We ran ωB97X-D3(BJ) on an intermediate in the gas-phase exchange of ligands between TiF4 and TiCl4 to give TiClF3 and TiCl3F (singlet spin state, old bonds retained alongside the new) and found that its Ti–F separation for the bond created by the reaction is 1.86 Å and its MBO of the Ti–F bond that forms in the reaction is 0.58.
When the transition structure for formation of TiClF3 and SnCl3F via gas-phase ligand exchange of TiF4 with SnCl4 (singlet channel, step 1 out of 2) is calculated with ωB97X-D3(BJ), the Ti–F separation for the bond that undergoes scission in the reaction is 2.02 Å, the MBO(Ti–F) for the bond broken during the reaction is 0.37, the Sn–Cl separation for the bond that undergoes scission in the reaction is 2.55 Å, the MBO(Sn–Cl) for the bond broken during the reaction is 0.54, the Ti–Cl separation for the bond created by the reaction is 2.39 Å and the MBO of the Ti–Cl bond that forms in the reaction is 0.64.
When the gas-phase protolysis TiH3F + H2 → TiH4 + HF is calculated with ωB97X-D3(BJ), the length of the reacting Ti–F bond in the first reactant is 1.74 Å, the Mayer bond order of the first reactant's reacting titanium–fluorine bond is 1.00, the Hirshfeld charge of Ti in the first reactant is 0.62 e, the hydrogen-hydrogen internuclear separation in the reacting bond of the second reactant is 0.76 Å and the H-H Mayer bond order (reacting bond, second reactant) is 1.00.